[PBEsol ΔSCF on HSE06 geometries] amorphous HfO2 on amorphous InGaZnO4, In atom (bonded to 5 O at 2.07 to 2.21 Å; 2.6 Å from the defect's centre; 4.5 Å into the amorphous InGaZnO4 from the interface) at an O vacancy (charge +2; 5.2 Å into the amorphous InGaZnO4 from the interface) in a stack (remark: atoms' shifts narrowly missed their lab check; one small model of the interface; includes a wider rearrangement of the stack; atoms move off their sites): core-level In 3d binding-energy shift (relative to the mean line inside the amorphous InGaZnO4 without the defect) = 0.30 eV, initial-state part of the In 3d shift (relative to the mean line inside the amorphous InGaZnO4 without the defect) = 0.34 eV, final-state (screening) part of the In 3d shift (relative to the mean line inside the amorphous InGaZnO4 without the defect) = -0.04 eV
[optB88-vdW on rev-vdW-DF2 geometries] bare Cu(100) surface, ordered monolayer of the alkyne C6H10 (R-C≡CH → RCC* + ½ H2, R = butyl), 5.26 molecules per nm², 2 per cell (remark: not checked against measurements; noisy by about 0.05 eV): work function of the uncoated surface = 4.83 eV
[r²SCAN] amorphous InGaO_x (In/Ga = 1/1), O atom (bonded to 3 Ga; 2.82 Å from the defect) at an O vacancy holding two H (charge +2; as one H on metal and a hydroxyl; the missing O was bonded to 1 In and 2 Ga; nearest metals Ga at 1.6 Å, In at 2.1 Å, Ga at 2.7 Å, Ga at 3.0 Å and In at 3.2 Å) (remark: not checked against measurements; a learned potential made the glass; without the cell's charged background, about 0.2 eV higher per unit of positive charge; with the core hole its sign may differ): initial-state O 1s binding-energy shift (relative to its element's mean in the defect-free film) = 0.03 eV, initial-state O 1s binding-energy shift (relative to the same atom without the defect) = 0.20 eV
[LDA] Mg and Zr co-doped wurtzite AlN (8.33% and 8.33% of cation sites, respectively), (0001) film at +1% biaxial strain, one quasi-random Al40Mg4Zr4N48 cell (remark: not checked against measurements): lattice constant a = 3.190 Å, lattice constant c = 4.921 Å
[r²SCAN] amorphous 5:1:6 indium-gallium-zinc oxide, Zn atom (bonded to 4 O and 1 H; to 5 O without the defect; 1.68 Å from the defect) at an O vacancy holding one H (charge -1; as H on metal; the missing O was bonded to 2 In and 2 Zn; nearest metals In at 1.6 Å, In at 1.9 Å, In at 2.5 Å, Zn at 2.5 Å and Zn at 2.8 Å) (remark: not checked against measurements; a learned potential made the glass; it may ionize in a larger cell; metals trap two of the electrons, and in HSE06 such forms are almost never as stable as charge +1; includes a lasting rearrangement of the glass; without the cell's charged background, about 0.2 eV higher per unit of positive charge; with the core hole its sign may differ): initial-state Zn 1s binding-energy shift (relative to its element's mean in the defect-free film) = 0.02 eV, initial-state Zn 1s binding-energy shift (relative to the same atom without the defect) = 0.22 eV
[HSE06 + transition-state theory with r2SCAN prefactors] oxygen vacancy (V_O) in amorphous gallium zinc oxide with Ga:Zn = 5:1, mean over samples (remark: a learned potential made the glass; not checked against measurements): log10 of the defect's diffusivity in cm²/s (charge +2, at 100 °C) = -23.2, log10 of the defect's diffusivity in cm²/s (charge +2, at 200 °C) = -18.5, log10 of the defect's diffusivity in cm²/s (charge +2, at 300 °C) = -15.5, log10 of the defect's diffusivity in cm²/s (charge +2, at 400 °C) = -13.5
[harmonic transition-state theory on rev-vdW-DF2] the reaction COOH* → CO2* + H* on W(110) (remark: this method missed its lab check on barriers): log10 of the forward rate constant in s⁻¹ (200 °C) = 7.1, log10 of the forward rate constant in s⁻¹ (300 °C) = 8.1, log10 of the forward rate constant in s⁻¹ (400 °C) = 8.8, log10 of the backward rate constant in s⁻¹ (300 °C, per site at unit coverages) = 0.0
[PW6B95-D3(BJ)//ωB97X-D3(BJ)] gaseous NbCp(CO)3: energy of the triplet relative to the singlet = 19.2 kJ/mol
[r2SCAN+rVV10] AlMe3 adsorbed on 4H-SiC(000-1), with one H on each top C atom, coverage 1.02 per nm², intact: shortest nonbonded distance from adsorbate Al to surface H = 2.92 Å
[HSE06] SiO2/Si0.75Ge0.25(001) stack (unstrained substrate), O atom (bonded to 2 Si at 1.61 to 1.62 Å with an angle of 158°; 0.2 Å into the Si0.75Ge0.25 from the interface) in a stack (remark: one small model of the interface; the alloy is an ordered stand-in): intrinsic-atomic-orbital (IAO) charge of O (ground state) = -0.92 e
[r2SCAN-D4//PBE0-D3(BJ)] gas-phase reaction CH3CH(CH3)CH(CH3)CH3 → CH3CH(CH3)CHCH3 + CH3 (remark: not checked against measurements): reaction enthalpy at 298 K = 322.5 kJ/mol
[RPBE-D3//r2SCAN+rVV10] CO2 on the OH/H-terminated Si0.5Ge0.5(100) surface (OH on each dimer's Si, H on its Ge, on alternate sides of the row), coverage 0.82 per nm², reacted: 1 of its O on 1 Si, its C on 1 Ge, inserted into a surface bond, and in the surface 1 Ge-Si bond opened (remark: not checked against measurements; one random arrangement of the alloy; other products may be lower): reactive adsorption energy from the gas (negative if exothermic) = -0.28 eV
[r²SCAN] nickel monosilicide in No. 62, substitutional lithium impurity at the silicon site (LiSi): Bader charge of Li = 0.84 e, magnetic moment of Li = 0.0 μB, relaxation volume = -0.6 Å³, shortest Li-Ni distance = 2.38 Å, shortest Li-Si distance = 2.65 Å
[r²SCAN] Pd2Si in P-62m, O trapped at a vacancy of Si, the lowest of the inequivalent Si sites, O next to 1 Si, host Si displaced off the lattice sites, including the vacancy's formation, O taken from H2O with release of H2, removed Si referred to the pure element (remark: not checked against measurements): solution energy (without zero-point energy) = 3.61 eV, solution energy (with zero-point energy) = 3.36 eV
[HSE06 on r2SCAN geometries] amorphous InGaO_x (In/Ga = 2/1), Ga atom (neighbours O at 1.81, 1.82 and 1.84 Å; nearest metal In at 3.20 Å; 1.93 Å from the defect) with the most spin in its sphere at an O vacancy (charge +1; the missing O was bonded to 2 In and 1 Ga; nearest metals Ga at 1.9 Å, In at 2.0 Å, In at 2.7 Å, In at 3.3 Å and In at 3.5 Å) (remark: not checked against measurements; a learned potential made the glass; it may ionize in a larger cell; this method's Ga and In couplings were 30 to 70% too small in two measured radicals; the isotropic part lacks core polarization; this form is never the stable one in HSE06): isotropic ⁶⁹Ga hyperfine coupling = 1134 MHz, principal ⁶⁹Ga hyperfine value (smallest in size) = 1078 MHz, principal ⁶⁹Ga hyperfine value (middle in size) = 1080 MHz, principal ⁶⁹Ga hyperfine value (largest in size) = 1243 MHz
[PBE0-D3(BJ)//ωB97X-D3(BJ)] gas-phase dissociative electron attachment e⁻ + AlMe(OEt) → AlMe + OEt⁻ (remark: not checked against measurements): thermochemical threshold energy at 0 K = 1.83 eV